revTPSS predicts that W<sub>2</sub>Mo<sub>2</sub>GeSi<sub>7</sub> (#99) (+1.2% biaxial strain in the (001) plane) has a density of electronic states g(E) within roughly 0.4 eV on either side of the Fermi level of 0.117 states/eV per atom.

DFT (r2SCAN) gives Ta2NbC3 (P-6m2) (-1% uniaxial strain along [0001]) a density of electronic states g(E) within roughly 0.4 eV on either side of the Fermi level of 0.418 states/eV per atom.

PBE+D3(BJ) gives Hf<sub>3</sub>SnSe<sub>8</sub> (#164) (+1.6% biaxial strain in the (0001) plane, other dimensions held) a density of electronic states g(E) within roughly 0.4 eV on either side of the Fermi level of 0.194 states/eV per atom, a strain energy of 4.984 meV/atom and a mean in-plane normal stress in the tension-positive convention of 1.909 GPa.

PW91 gives Sc2Fe3Ga (P63/mmc) a density of electronic states g(E) within roughly 0.4 eV on either side of the Fermi level of 0.916 states/eV per atom, a spin polarisation in the vicinity of the Fermi level of -28.60 % and a highest spin moment of any atom of 1.760 μ_B.